Computed values

[DFT-PBE] TmMn₄B₄ (thulium manganese boride) in #86: formation energy per atom = -0.5 eV/atom
[DFT (LDA)] Mo2SSe2Te in P3m1: formation energy per atom = -0.7 eV/atom
[PET-OMat-S (machine-learned potential)] Co₂GeSi in #4: formation energy per atom = -0.4 eV/atom
[DFT (LDA)] HfGeSi2Se8 in P3m1: formation energy per atom = 0.1 eV/atom
[DFT-PBE] Cu₂TlInSe₄ (copper thallium indium selenide) in #82: formation energy per atom = -0.3 eV/atom
[PBE+U] EuRu2Ga10 in Cmcm: formation energy per atom = -0.3 eV/atom
[PET-OMat-S (machine-learned potential)] Cd₇ZnSe₈ (cadmium zinc selenide) in #156: formation energy per atom = -0.6 eV/atom
[DFT-PBE] SiC in P-6m2: formation energy per atom = 1.0 eV/atom; vs lab value: SiC (phase not stated): formation enthalpy -65.3 kJ/mol (298 K)
[DFT-PBEsol] Sc₂InN₃ (scandium indium nitride) in #139: formation energy per atom = -1.3 eV/atom
[AM05] BeMgO₂ (beryllium magnesium oxide) in #156: formation energy per atom = -2.5 eV/atom
[SevenNet-0 (machine-learned potential)] WTaSi₄ (tungsten tantalum silicide) in #51: formation energy per atom = -0.3 eV/atom
[DFT-PBEsol] Sc3InAl2N6 in Cm: formation energy per atom = -1.3 eV/atom
[PBE+D3(BJ)] AgCdN (silver cadmium nitride) in #194: formation energy per atom = 0.8 eV/atom
[DFT-PBEsol] intermetallic Ag₃Cu₃Sn₂ in #6: formation energy per atom = 0.0 eV/atom
[DFT-PBEsol] Zn₂SeTe in #156: formation energy per atom = -0.5 eV/atom
[DFT-r2SCAN] BaSrTi₂S₆ (barium strontium titanium sulfide) in #123 (remark: doubtful: it includes the strain energy of another functional's geometry): formation energy per atom = -1.8 eV/atom
[DFT-r2SCAN] LuAl₃O₆ (lutetium aluminum oxide) in #146: formation energy per atom = -3.4 eV/atom
[DFT-PBE] La₂YLuO₆ (lanthanum yttrium lutetium oxide) in #156: formation energy per atom = -3.4 eV/atom
[PBE+U] intermetallic GdFe₆Tl₆ in #71: formation energy per atom = 0.3 eV/atom
[DFT-r2SCAN] intermetallic SrPd in #63: formation energy per atom = -0.6 eV/atom
[PET-OMat-S (machine-learned potential)] Mg₄SeTe₃ in #187: formation energy per atom = -0.9 eV/atom
[MACE-MPA-0 (machine-learned potential)] intermetallic Ti₂GaAl in #123: formation energy per atom = -0.5 eV/atom
[optB86b-vdW] NbWB₄ (niobium tungsten boride) in #187 (remark: doubtful: it includes the strain energy of another functional's geometry): formation energy per atom = -0.5 eV/atom
[DFT-PBEsol] WVS2Se2 in P3m1 (remark: doubtful: it includes the strain energy of another functional's geometry): formation energy per atom = -0.8 eV/atom
[vdW-DF-cx] GaAlIn₂As₃Sb in #38, 100% unlike-species pairs, Amm2 ordering (remark: doubtful: it includes the strain energy of another functional's geometry): formation energy per atom = -0.2 eV/atom
[DFT (LDA)] In₂Cd₃GeO₈ in #8 (remark: doubtful: it includes the strain energy of another functional's geometry): formation energy per atom = -1.5 eV/atom
[DFT-r2SCAN] Ta2NbCN2 in Pm: formation energy per atom = -1.0 eV/atom
[DFT-r2SCAN] TaHf2WO8 in Cmm2: formation energy per atom = -3.0 eV/atom
[PET-OMAD-S (machine-learned potential)] Sn₂C₅Si in #160: formation energy per atom = 1.0 eV/atom
[DFT-PBEsol] CdHgSnSe₄ (cadmium mercury tin selenide) in #82: formation energy per atom = -0.4 eV/atom
[DFT-PBEsol] Mn2STe in R-3m (remark: doubtful): formation energy per atom = -0.2 eV/atom
[AM05] Cd₄GeSiO₈ in #156: formation energy per atom = -1.5 eV/atom